Calculated properties

DFT-PBEsol predicts that Ca₂Zn₄AlSn₃ (C222) (remark: doubtful) has a DOS near EF (about ±0.2 eV) of 0.239 states/eV per atom.

MS2 gives ZnGa₆Al (P4/mmm) (at 10 GPa) a DOS near EF (about ±0.2 eV) of 0.371 states/eV per atom.

DFT-PBEsol predicts that TaNbCo₄Mo₂ (P4̄m2) (+0.5% biaxial strain in the (001) plane) has a DOS near EF (about ±0.2 eV) of 1.313 states/eV per atom, an E_strain of 0.235 meV/atom and an avg. in-plane stress (+ = tension) of 0.896 GPa.

optB88-vdW gives Ti₃S₄Te₂ (P3m1) a DOS near EF (about ±0.2 eV) of 0.395 states/eV per atom.

mTASK predicts that Hf₃SSeTe₄ (P3m1) has a DOS near EF (about ±0.2 eV) of 0.078 states/eV per atom.

vdW-DF-C09 predicts that Y₃GaSe₂ (Immm) (at 6 GPa) has a DOS near EF (about ±0.2 eV) of 0.222 states/eV per atom.

DFT-r2SCAN predicts that Fe₃Co₄Sn₂ (P3̄m1) (on the lattice of Fe3Co4Ge2) has a DOS near EF (about ±0.2 eV) of 0.404 states/eV per atom, a spin polarization near EF of -25.16 % and a largest local spin magnetic moment μ_spin of 2.970 μB.

DFT (LDA) predicts that Nb3Si2 (P4/mbm) (at 10 GPa) (remark: doubtful: the average over energy may be far from the value at the Fermi level itself, and can even change the other way) has a DOS near EF (about ±0.2 eV) of 0.688 states/eV per atom.

DFT-PBEsol predicts that Mn₂CoIn (F4̄3m) (+2.4% biaxial strain in the (001) plane) (remark: doubtful) has a DOS near EF (about ±0.2 eV) of 0.687 states/eV per atom, an average vF of 1.872 10⁵ m/s, a spin polarization near EF of -2.59 %, a largest local spin magnetic moment μ_spin of 3.153 μB, an E_strain of 6.298 meV/atom and an avg. in-plane stress (+ = tension) of 2.741 GPa.

DFT-PBEsol gives Mn₂Ir₂Co₂GaSi (P4̄m2) (+1.5% biaxial strain in the (001) plane) a DOS near EF (about ±0.2 eV) of 0.376 states/eV per atom, a spin polarization near EF of 94.16 %, a largest local spin magnetic moment μ_spin of 3.270 μB, an E_strain of 3.966 meV/atom and an avg. in-plane stress (+ = tension) of 3.562 GPa.

DFT (LDA) predicts that MgSnSe₂ (P6̄m2) has a DOS near EF (about ±0.2 eV) of 0.052 states/eV per atom.

DFT-HSE06 gives 1T-PdSe₂ (-1% uniaxial strain along [1-100]) a DOS near EF (about ±0.2 eV) of 0.290 states/eV per atom, an average vF of 4.831 10⁵ m/s, an E_strain of 0.527 meV/atom and a uniaxial stress σ (positive in tension) of -0.951 GPa.